First-principles data

compound, space group, experimental value, theory, shear modulus [GPa], Young's modulus [GPa], Poisson ratio, density [g/cm³], hydrostatic bulk modulus [GPa], universal anisotropy index
NiSO3·6H2O, R3, "density = 2.027 g/cm³ (hexagonal, flotation)", r2SCAN+U+rVV10, 10.8, 29.8, 0.38, 2.08, 35.5, 1.2
Li4 O6 Pb1 Pd1, C2, -, DFT (r2SCAN), 43.6, 113, 0.29, 6.03, 87.9, 2.1
C1 Mo2 Si2 Y1, P4/mmm, -, DFT (r2SCAN), 89.0, 230, 0.29, 6.21, 184, 0.82
CoMnCr4S8, F-43m, -, DFT (r2SCAN), 41.4, 108, 0.30, 3.83, 90.6, 0.19
Fe1 Hf4 Ni1, I422, -, DFT (r2SCAN), 28.7, 79.9, 0.39, 12.7, 126, 3.0
Pt1 Rh1 Zn4, C2/m, -, DFT (r2SCAN), 48.6, 132, 0.36, 11.2, 159, 1.9
Nb1 Pt3, P21/m, -, DFT (r2SCAN), 107, 284, 0.33, 18, 272, 0.27
B5 K2 O12 Sr1 V1, P21, -, DFT (r2SCAN), 23.6, 61.4, 0.30, 2.80, 46.9, 1.2
YSc2Sb, Cmcm, -, r2SCAN+rVV10, 44.8, 111, 0.24, 4.92, 70.7, 0.63
ZrCoZn5, P4/mmm, -, DFT (r2SCAN), 51.4, 132, 0.28, 7.16, 102, 1.3
Ga4 Rh5 W1, P4/mmm, -, DFT (r2SCAN), 92.7, 245, 0.32, 11.8, 231, 0.76
SrPd8P2, C2/m, -, DFT (r2SCAN), 46.9, 127, 0.35, 9.29, 139, 0.55
Co3 Ga16 Tb4, P4/mmm, -, DFT (r2SCAN), 67.0, 164, 0.22, 8.13, 97.9, 0.10
As1 O5 Sb1, C2/c, -, DFT (r2SCAN), 44.5, 114, 0.28, 4.89, 80.1, 2.1
La4 Mn5 O22 Si4, C2/m, -, r2SCAN+U, 58.1, 153, 0.32, 5.13, 140, 0.42
Y6ZnSi2S14, P3, "Y6ZnSi2S14 (hexagonal, P63): density = 3.902 g/cm³ (single crystal, calculated from X-ray cell)", DFT (r2SCAN), 33.5, 86.8, 0.30, 3.84, 69.9, 0.96
Ga3 Ir4 Sn1 Sr2, P-4m2, -, DFT (r2SCAN), 39.3, 106, 0.35, 10.7, 119, 0.14
O3 Ru1, P6322, -, DFT (r2SCAN), 116, 286, 0.23, 5.91, 175, 0.73
FePt4Ag, P4/mmm, -, DFT (r2SCAN), 67.7, 184, 0.36, 17.3, 213, 0.92
Cu1 Sc1 Te2, R3m, -, r2SCAN+rVV10, 25.6, 67.6, 0.32, 5.80, 61.7, 0.52
Ba2 Ge1 S4, P21/m, "Ba2 Ge1 S4 (orthorhombic, Pnma): density = 4.15 g/cm³", r2SCAN+rVV10, 18.5, 47.2, 0.27, 4.13, 33.4, 1.3
La3 Pt1, Pnma, -, DFT (r2SCAN), 14.5, 38.7, 0.33, 7.88, 38.8, 0.98
Ba5 Ga4 Sr1, C2/m, -, DFT (r2SCAN), 8.0, 19.0, 0.19, 4.05, 6.8, 5.0
α-MnGa2S4, -, "density = 3.6 g/cm³ (α, X-ray density)", DFT (r2SCAN), 27.4, 68.5, 0.25, 3.65, 43.3, 0.82